DFT results

1. AmHf(BO₃)₂ in No. 167: DFT-r2SCAN absolute value of the nuclear quadrupole coupling constant of boron 2.66 MHz, frequency of the uppermost B NQR line 1.33 MHz, zz component of the O electric-field-gradient tensor in its principal axis system -5.44 ×10²¹ V/m², asymmetry parameter of the electric field gradient at O 0.99, absolute value of the nuclear quadrupole coupling constant of oxygen 3.37 MHz, frequency of the uppermost O NQR line 0.893 MHz
2. Sc2ZrAuN in P4/mmm: DFT-r2SCAN shear modulus 89.1 GPa, Young's modulus E 222 GPa, Poisson ratio 0.25, ρ 7.66 g/cm³, inverse volume compressibility 145 GPa, A^U 0.11
3. Pd₄In in No. 12: DFT-r2SCAN real part of the dielectric function at 633 nm -9.8, imaginary part of the relative permittivity at 633 nm 17
4. NaMnCrF₆ in No. 150: r2SCAN+U zz component of the Na electric-field-gradient tensor in its principal axis system -0.29 ×10²¹ V/m², asymmetry parameter of the electric field gradient at Na 0.51, absolute value of the nuclear quadrupole coupling constant of sodium 0.721 MHz, frequency of the uppermost Na NQR line 0.376 MHz, zz component of the Mn electric-field-gradient tensor in its principal axis system -1.12 ×10²¹ V/m², asymmetry parameter of the electric field gradient at Mn 0.59
5. Rh₂InSn in No. 139: DFT-r2SCAN interband contribution to ε2 at 3 eV 9.4, interband contribution to ε2 at 5 eV 11
6. Ti₅TaNb₂ in No. 8: DFT-r2SCAN total magnetic moment per atom 0.0 Bohr magnetons per atom
7. BaTi8O16 in I-4: r2SCAN+U electron effective mass me* along the c direction 1.6 m0
8. RhPt₂Ge₄ in No. 12: DFT-r2SCAN (remark: metallic, and in good metals electrons carry most of the heat) bulk-to-shear modulus ratio 2.02, P-wave velocity VP 4.61 km/s, transverse sound velocity 2.52 km/s, average sound velocity 2.81 km/s, Debye temp. 326 K, minimum lattice thermal conductivity κ_min 0.82 W/(m K)
9. La₂Rh₂Zn in No. 15: DFT-r2SCAN single-crystal elastic constant C44 23.2 GPa, single-crystal elastic constant C55 29.1 GPa, single-crystal elastic constant C66 27.6 GPa, single-crystal elastic constant C15 -7.8 GPa, single-crystal elastic constant C25 18.9 GPa, single-crystal elastic constant C35 5.6 GPa
10. Ba₃Zn₂Ga₃ in No. 12: DFT-r2SCAN formation energy from the elements -0.4 eV atom⁻¹
11. Ti₃VFe₈ in No. 160: DFT-r2SCAN ⟨V_Bader⟩(Ti) 10.8 Å³, ⟨V_Bader⟩(V) 12.2 Å³, ⟨V_Bader⟩(Fe) 14.1 Å³
12. Ba2GaAl7 in P-4m2: DFT-r2SCAN ⟨V_Bader⟩(Ba) 26.7 Å³, ⟨V_Bader⟩(Ga) 26.3 Å³, ⟨V_Bader⟩(Al) 22.2 Å³
13. CaMn₂O₆ in No. 12: r2SCAN+U largest sphere-integrated spin magnetic moment 2.42 μB
14. LaNiCu₂Ga in No. 44: DFT-r2SCAN zz component of the La electric-field-gradient tensor in its principal axis system 4.26 ×10²¹ V/m², asymmetry parameter of the electric field gradient at La 0.56, absolute value of the nuclear quadrupole coupling constant of lanthanum 21.2 MHz, frequency of the uppermost La NQR line 4.39 MHz, zz component of the Ni electric-field-gradient tensor in its principal axis system -2.57 ×10²¹ V/m², asymmetry parameter of the electric field gradient at Ni 0.43
15. MoCoNi₂ in No. 119: DFT-r2SCAN worst-axis resistivity scaling figure of merit ρ0 × λ 19.7 ×10⁻¹⁶ Ω m²
16. Sc3PtIn2 in Cmmm: DFT-r2SCAN Bader partial charge averaged over Sc sites 1.48 e, Bader partial charge averaged over Pt sites -2.27 e, Bader partial charge averaged over In sites -1.09 e
17. Ca₃Au₂Zn in No. 123: DFT-r2SCAN zz component of the Zn electric-field-gradient tensor in its principal axis system 1.22 ×10²¹ V/m², asymmetry parameter of the electric field gradient at Zn 0.00, absolute value of the nuclear quadrupole coupling constant of zinc 3.60 MHz, frequency of the uppermost Zn NQR line 1.08 MHz
18. LiBeF₃ in No. 15: DFT-r2SCAN number of electrons in occupied 2p states per F atom 5.7, occupied F 2p band centre relative to the VBM -1.79 eV
19. Pd₈In₂Bi in No. 12: DFT-r2SCAN real part of the dielectric function at 633 nm -6.5, imaginary part of the relative permittivity at 633 nm 16
20. ferroelectric orthorhombic ZrO₂: DFT-r2SCAN average electron effective mass 2.40 m0
21. InGa3Sn in P-1: DFT-r2SCAN zz component of the In electric-field-gradient tensor in its principal axis system -6.54 ×10²¹ V/m², asymmetry parameter of the electric field gradient at In 0.40, absolute value of the nuclear quadrupole coupling constant of indium 122 MHz, frequency of the uppermost In NQR line 20.1 MHz, zz component of the Sn electric-field-gradient tensor in its principal axis system -8.24 ×10²¹ V/m², asymmetry parameter of the electric field gradient at Sn 0.33
22. ZnNiGeO4 in P4122: r2SCAN+U largest sphere-integrated spin magnetic moment 1.68 μB, energy of the lowest competing magnetic order relative to the lowest altermagnetic order -6.2 meV per magnetic atom
23. LaAg₂SnSi in No. 107: DFT-r2SCAN number of electrons in occupied 5s states per Sn atom 1.4, occupied Sn 5s band centre relative to EF -7.85 eV, number of electrons in occupied 5p states per Sn atom 3.1, occupied Sn 5p band centre relative to EF -2.79 eV, number of electrons in occupied 3p states per Si atom 3.1, occupied Si 3p band centre relative to EF -3.11 eV
24. LaZr₂Zn in No. 99: DFT-r2SCAN volume per atom 24 Å³ per atom
25. ZnC in No. 194: r2SCAN+rVV10 spectral position of the reflectivity minimum 550 nm, reflectivity at the bottom of the spectral dip 20 %
26. Sc₂Ag₄Zn₃ in No. 69: DFT-r2SCAN real part of the dielectric function at 633 nm -5.3, imaginary part of the relative permittivity at 633 nm 14
27. KRuTeO6 in P312: DFT-HSE06 calculated band-gap energy 2.4 eV
28. Mo₂FeB₂ in No. 71: DFT-r2SCAN Bader partial charge averaged over Mo sites 0.77 e, Bader partial charge averaged over Fe sites 0.07 e, Bader partial charge averaged over B sites -0.81 e
29. Y2Pd2Cu3 in C2/m: DFT-r2SCAN yttrium 4d density of states at the Fermi energy per eV per yttrium atom 0.82, palladium 4d density of states at the Fermi energy per eV per palladium atom 0.14, copper 3d density of states at the Fermi energy per eV per copper atom 0.11
30. MnHCl3 in P-1: r2SCAN+U+rVV10 ⟨V_Bader⟩(Mn) 11.4 Å³, ⟨V_Bader⟩(H) 3.4 Å³, ⟨V_Bader⟩(Cl) 29.5 Å³
31. Cs₂Cu₂CrS₄ in No. 132: DFT-r2SCAN absolute value of the nuclear quadrupole coupling constant of copper 10.9 MHz, frequency of the uppermost Cu NQR line 5.49 MHz, zz component of the Cr electric-field-gradient tensor in its principal axis system 0.99 ×10²¹ V/m², asymmetry parameter of the electric field gradient at Cr 0.00, absolute value of the nuclear quadrupole coupling constant of chromium 3.59 MHz, frequency of the uppermost Cr NQR line 1.80 MHz
32. A15 V₃Au in No. 223: DFT-r2SCAN vanadium 3d density of states at the Fermi energy per eV per vanadium atom 1.44, gold 5d density of states at the Fermi energy per eV per gold atom 0.22